r2SCAN meta-GGA predicts that BaAg<sub>2</sub>HfF<sub>8</sub> (space group P2/m) has a zz component of the Ag electric-field-gradient tensor in its principal axis system of 10.4 ×10²¹ V/m², an asymmetry parameter η of the Ag EFG tensor of 0.15, a zz component of the Ba electric-field-gradient tensor in its principal axis system of -15.1 ×10²¹ V/m², an asymmetry parameter η of the Ba EFG tensor of 0.37, a magnitude of C<sub>Q</sub>(Ba) of 86.0 MHz and a highest ν<sub>NQR</sub>(Ba) of 44.0 MHz.
r2SCAN meta-GGA predicts that K3CuMg2Cl9 (space group C2/m) has a magnetization M of 0.00 μB/atom.
HSE06 hybrid DFT predicts that KYGe<sub>2</sub>Cl<sub>8</sub> (space group P-1) has a theoretical VBM–CBM gap of 4.47 eV.
r2SCAN meta-GGA gives Zr<sub>6</sub>Pd<sub>5</sub>Au (space group C2/m) an average partial charge on zirconium by Bader partitioning of 1.38 e, an average partial charge on palladium by Bader partitioning of -1.35 e and an average partial charge on gold by Bader partitioning of -1.57 e.
r2SCAN meta-GGA predicts that SrPd<sub>6</sub>As<sub>2</sub> (space group P4/mmm) has a magnitude of C<sub>Q</sub>(As) of 99.6 MHz and a highest ν<sub>NQR</sub>(As) of 49.8 MHz.
r2SCAN meta-GGA predicts that CoRh<sub>5</sub>Zn<sub>4</sub> (space group P4/mmm) has a g(E<sub>F</sub>) of 0.47 per eV per atom.
r²SCAN+rVV10 gives AlSiTe (space group R-3m) a shear modulus of 22.5 GPa, a Young's modulus of 55.4 GPa, a transverse contraction ratio of 0.23, a density ρ of 3.73 g/cm^3, a B of 30.0 GPa and an A^U of 2.1.
r2SCAN meta-GGA predicts that Zr<sub>2</sub>ZnN (space group R-3m) has an average partial charge on zirconium by Bader partitioning of 1.56 e, an average partial charge on zinc by Bader partitioning of -1.17 e and an average partial charge on nitrogen by Bader partitioning of -1.96 e.
r2SCAN meta-GGA predicts that Mg<sub>2</sub>Hf<sub>3</sub>Ag<sub>2</sub> (space group Cmmm) has a lightness in the CIE L*a*b* color space of 86, an a* value of -3, a CIE 1976 b* coordinate of 5 and a chroma C* of 5.
r²SCAN+SOC gives Sr5Cr2N7 (space group P-1) a spin splitting of the valence band of 0.00 meV, a linear spin-splitting coefficient for holes of 0.00 eV Å, a conduction-band spin splitting of 0.00 meV and a conduction-band spin-splitting constant α of 0.00 eV Å.
r2SCAN meta-GGA gives Mn<sub>4</sub>Co<sub>5</sub>Ga (space group P4/mmm) a shear modulus of 111 GPa, a Young's modulus of 279 GPa, a transverse contraction ratio of 0.26, a density ρ of 8.37 g/cm^3, a B of 191 GPa and an A^U of 0.45.
r2SCAN meta-GGA gives LaPdPtGe2 (space group P4/nmm) a C<sub>11</sub> of 202 GPa, a C<sub>12</sub> of 71.1 GPa, a C<sub>13</sub> of 109 GPa, a C<sub>33</sub> of 177 GPa, a C<sub>44</sub> of 53.2 GPa and a C<sub>66</sub> of 32.3 GPa.